Simulation summary

## InPd (001) surface [P2₁3, #198], thickness t = 5.2 Å
r2SCAN+D3(BJ)-ATM results
remark: doubtful
near-Fermi-level density of states (DOS, window half-width ≈ 0.2 eV): 0.507 states/eV per atom

## La₂Ni₃Si₂ (001) surface [C2/m, #12], thickness t = 5.9 Å
hybrid DFT (HSE06) results
near-Fermi-level density of states (DOS, window half-width ≈ 0.2 eV): 0.396 states/eV per atom

## Ga₂Mg₃Rh [Immm, #71]
BEEF-vdW results
near-Fermi-level density of states (DOS, window half-width ≈ 0.2 eV): 0.452 states/eV per atom

## As₂PdY₂ (101̄0) surface [P6₃mc, #186], thickness t = 3.7 Å
DFT (r2SCAN) results
near-Fermi-level density of states (DOS, window half-width ≈ 0.2 eV): 0.246 states/eV per atom

## Al₂Sc₃Zn [P4/mmm, #123]
vdW-DF3-opt2 results
near-Fermi-level density of states (DOS, window half-width ≈ 0.2 eV): 0.543 states/eV per atom

## Mo₈Ta₃W (001) surface [Immm, #71], thickness t = 14.3 Å
DFT (PBEsol) results
near-Fermi-level density of states (DOS, window half-width ≈ 0.2 eV): 0.726 states/eV per atom

## AlCo₂NiPt₂, (010) slab, approximately 7 Å thick, indexed in the ordered unit cell, with Ru on the outermost Al sites
HISS results
near-Fermi-level density of states (DOS, window half-width ≈ 0.2 eV): 0.262 states/eV per atom
spin polarization around the Fermi energy: -18.39 %
largest local spin magnetic moment μ_spin: 2.345 μ_B

## purple plague (Al₂Au), (311) surface plane, thickness t = 12.7 Å
hybrid DFT (HSE06) results
near-Fermi-level density of states (DOS, window half-width ≈ 0.2 eV): 0.370 states/eV per atom

## MoRuAl [I4mm], (110) surface, 4.2 Å film
DFT (r2SCAN) results
near-Fermi-level density of states (DOS, window half-width ≈ 0.2 eV): 0.804 states/eV per atom

## TiRhSi [Pnma], (100) surface, 6.2 Å film
r2SCAN+SOC results
near-Fermi-level density of states (DOS, window half-width ≈ 0.2 eV): 0.575 states/eV per atom

## Mg₄MnPd₅ [P4/mmm, #123]
DFT (r2SCAN) results
remark: not the ground state; doubtful
near-Fermi-level density of states (DOS, window half-width ≈ 0.2 eV): 0.304 states/eV per atom

## NiPt₂Y₃ (101) surface [P4/mmm, #123], thickness t = 13.0 Å
DFT (r2SCAN) results
near-Fermi-level density of states (DOS, window half-width ≈ 0.2 eV): 0.662 states/eV per atom